Within MACE-MPA-0 (machine-learned potential), RuCo in R-3m is found to have an energy relative to the P3m1 structure of 74.87 meV/atom.
MnFe7 in Cmmm (-0.5% biaxial strain in the (010) plane) was studied in SevenNet-l3i5 (machine-learned potential), where its volume equals 11.2 Å³/atom.
yttrium oxide in R-3c was studied in DFT (LDA) (remark: doubtful: it includes the strain energy of another functional's geometry), where its energy of formation equals -3.91 eV/atom. In experiments on Y2O3 (cubic, Ia-3), the formation enthalpy is -455.4 kcal/mol (298 K).
Within r²SCAN+D3(BJ), AuBr in P42/ncm (-0.8% biaxial strain in the (001) plane) is found to have a calculated band gap of 1.79 eV.
BaO6PbZr2 in Amm2 was studied in DFT-PBE (remark: doubtful), where its hole mass (harmonic mean over directions) equals 1.661 m_e.
MnNd2O4 in I4/mmm was studied in SevenNet-0 (machine-learned potential) (remark: doubtful: it relaxed to a cell whose proportions differ from the given one's by over 8%), where its shear modulus (Hill average) equals 47.85 GPa, its Young's modulus (Hill average) equals 126.9 GPa, its elastic constant C11 equals 223.4 GPa, its elastic constant C12 equals 139.8 GPa, its elastic constant C13 equals 54.66 GPa and its elastic constant C33 equals 182.3 GPa.
h-BN-type magnesium oxide (-2.4% biaxial strain in the (11-20) plane) was studied in DFT-PBE, where its energy relative to the unstrained cell equals 7.722 meV/atom and its mean in-plane stress, positive in tension equals -4.405 GPa.
An atomically thin sheet of ordered W0.5Mo0.5S1.5Se0.5 (+1.6% uniaxial strain in its plane, at right angles to a shortest lattice vector, other dimensions held) was studied in DFT-r2SCAN, where its mean distance to the nearest neighbour equals 2.430 Å, its height between the outermost atoms equals 3.246 Å, its shortest distance from Mo to its first shell of neighbours equals 2.408 Å and its longest distance from Mo to its first shell of neighbours equals 2.550 Å.